Computed values

InVO4 (I41/a) by r2SCAN => Voigt–Reuss–Hill shear modulus 42.71 GPa, Hill-averaged Young's modulus 118.0 GPa, elastic modulus C11 283.2 GPa, elastic modulus C12 154.7 GPa, elastic modulus C13 121.4 GPa, elastic modulus C33 187.2 GPa
hexagonal SrAuBi(11-20) slab (No. 187), 14.3 Å slab by HSE06 => workfunction 3.4 eV
Ta5Ru (P4/mmm) by PET-OMat-S (machine-learned potential) => heat of formation -0.2 eV/atom
rhombohedral In4Bi3SbS8 (No. 166) by MACE-MPA-0 (machine-learned potential) (remark: doubtful: the cell and its end members may not have kept one structure) => formation energy referenced to the R-3m phases of InBiS2 and InSbS2 3.698 meV per atom
FeAl6Ge2 (P-62m), (10-10) surface, 5.8 Å film by WC => density of electronic states g(E) within roughly 0.2 eV on either side of the Fermi level 0.357 states/eV per atom
Y3Sc2In3N8 (Cm), Mg substituting for Sc (site 2 of 2), 1 in 4 by LDA (remark: doubtful: it includes the strain energy of another functional's geometry) => substitution energy E_sub 4.0 eV
monoclinic ordered Zr0.5Ti0.5Se2 (No. 12), two-dimensional (2D) nanosheet, 1 monolayer by HSE06+D3(BJ) (remark: doubtful: this k-mesh is coarse for a metal) => electron affinity (EA) 5.2 eV
trigonal Nb10Si6C (No. 162), point defect V_Si[0], 34-atom simulation cell by r2SCAN+SOC => density of electronic states g(E) within roughly 0.4 eV on either side of the Fermi level 0.462 states/eV per atom